Computed values

AlSb$_3$Se$_6$ (P2$_1$/m) by r²SCAN+rVV10 => number of electrons in occupied 3p states per Al atom 1.7, number of electrons in occupied 5s states per Sb atom 1.9, mean energy of the filled antimony 5s states measured from the valence band edge -8.64 eV, number of electrons in occupied 5p states per Sb atom 2.5, number of electrons in occupied 4p states per Se atom 4.5, mean energy of the filled selenium 4p states measured from the valence band edge -2.95 eV
C2H12F6N6Zr (P-1) by r²SCAN+rVV10 => number of electrons in occupied 4d states per Zr atom 1.5, mean energy of the filled zirconium 4d states measured from the valence band edge -4.28 eV, number of electrons in occupied 2p states per C atom 1.8, mean energy of the filled carbon 2p states measured from the valence band edge -5.97 eV, number of electrons in occupied 2p states per N atom 4.2, mean energy of the filled nitrogen 2p states measured from the valence band edge -4.79 eV
RbNbO(AsO4)Cl (P4/nmm) by DFT (r2SCAN) => number of electrons in occupied 4p states per Rb atom 6.0, mean energy of the filled rubidium 4p states measured from the valence band edge -8.11 eV, number of electrons in occupied 4d states per Nb atom 2.6, mean energy of the filled niobium 4d states measured from the valence band edge -3.30 eV, number of electrons in occupied 4s states per As atom 0.5, mean energy of the filled arsenic 4s states measured from the valence band edge -8.88 eV
RaLaBr4 (C2/c) by r²SCAN+rVV10 => number of electrons in occupied 5d states per La atom 1.8, barycentre of the filled part of the La 5d band referenced to the Fermi energy -3.99 eV, number of electrons in occupied 4f states per La atom 0.2, barycentre of the filled part of the La 4f band referenced to the Fermi energy -3.02 eV, number of electrons in occupied 4p states per Br atom 5.5, barycentre of the filled part of the Br 4p band referenced to the Fermi energy -5.93 eV
Au2Zn2Sb (I4/mmm) by DFT (r2SCAN) => number of electrons in occupied 5p states per Sb atom 3.6, barycentre of the filled part of the Sb 5p band referenced to the Fermi energy -3.22 eV
HfCrSi (P-62m) by DFT (r2SCAN) => number of electrons in occupied 5d states per Hf atom 3.2, barycentre of the filled part of the Hf 5d band referenced to the Fermi energy -2.40 eV, number of electrons in occupied 3d states per Cr atom 5.1, barycentre of the filled part of the Cr 3d band referenced to the Fermi energy -1.82 eV, number of electrons in occupied 3p states per Si atom 3.0, barycentre of the filled part of the Si 3p band referenced to the Fermi energy -3.33 eV
CoLaH$_4$ (Cmcm) by DFT (r2SCAN) => number of electrons in occupied 5d states per La atom 2.0, mean energy of the filled lanthanum 5d states measured from the valence band edge -4.31 eV, number of electrons in occupied 4f states per La atom 0.2, mean energy of the filled lanthanum 4f states measured from the valence band edge -2.96 eV, number of electrons in occupied 3d states per Co atom 7.8, mean energy of the filled cobalt 3d states measured from the valence band edge -2.17 eV
Li$_2$GeWO$_6$ (R3) by DFT (r2SCAN) => number of electrons in occupied 4s states per Ge atom 0.6, mean energy of the filled germanium 4s states measured from the valence band edge -6.70 eV, number of electrons in occupied 4p states per Ge atom 0.9, mean energy of the filled germanium 4p states measured from the valence band edge -4.10 eV, number of electrons in occupied 5d states per W atom 3.0, mean energy of the filled tungsten 5d states measured from the valence band edge -3.92 eV